When Au2CuAlTe4 (space group Aem2) (at 1 GPa) is calculated with DFT (r2SCAN), the volume is 28.1 Å³/atom. When Al5N3As2 (space group C2) is calculated with DFT (PBEsol), the formation energy is -0.82 eV/atom. When Rh5TlAl4 (space group P4/mmm) is calculated with DFT (r2SCAN), the density is 9.705 g/cm³, the mean distance to the nearest neighbour is 2.590 Å, the lattice constant a is 2.976 Å, the lattice constant c is 15.97 Å and the mean distance from the Tl site to its 14 nearest neighbours is 3.028 Å. When Sc2GeS (space group P3m1) is calculated with DFT (PBEsol), the density of states within about 0.2 eV of the Fermi level is 0.653 states/eV per atom. When Ga3Al3Sb2PAs3 (space group Cm) is calculated with SCAN, the hole mass (harmonic mean over directions) is 0.171 m_e. When Ge3ZnS4 (space group R-3m) is calculated with DFT (LDA) (remark: doubtful: it includes the strain energy of another functional's geometry), the formation energy is -0.45 eV/atom. We ran DFT (r2SCAN) on Ru3Co2 (space group I4/mmm) (+2.4% uniaxial strain along [001]) (remark: doubtful: it relaxed to a cell whose proportions differ from the given one's by over 8%) and found that its net magnetic moment is 1.02 μB/atom. When Ag2SnPbTe4 (space group Fmm2) is calculated with hybrid DFT (HSE06), the calculated smallest direct gap is 1.536 eV and the hole mass (harmonic mean over directions) is 0.452 m_e. When Hf3V2C3N2 (space group I4/mmm) is calculated with PBEsol+DMFT, the largest lasting moment of a d shell in the paramagnet is 0.282 μB, the largest instantaneous moment of a d shell is 1.789 μB and the mass enhancement of the quasiparticles is 1.249. When Mn5SeTe4 (space group I-4m2) (no spin) is calculated with mBEEF, the density of states within about 0.4 eV of the Fermi level is 0.983 states/eV per atom. We ran hybrid DFT (HSE06) on WIrNi2 (space group I4/mmm) (remark: doubtful: it includes the strain energy of another functional's geometry) and found that its formation energy is -0.02 eV/atom. When IrCo5Ag2 (space group Amm2) (+1% uniaxial strain along [001]) is calculated with DFT (r2SCAN), the density of states within about 0.2 eV of the Fermi level is 0.696 states/eV per atom, the spin polarisation near the Fermi level is -64.39 %, the largest spin moment on one atom is 2.112 μB, the energy relative to the unstrained cell is 0.573 meV/atom and the uniaxial stress, positive in tension is 1.432 GPa.